DFT results

Calculations on in-plane O diffusion at the Ir(111)/TiN(111) coincidence interface (Ti-terminated TiN) (matched at 16:13 surface cells, rotated by 13.9°, TiN strained by 0.8% and 0.8%) with DFT-r2SCAN (remark: this method missed its lab check; an idealized interface) yield an E(O_i) − E(most stable O state there) of 0.00 eV.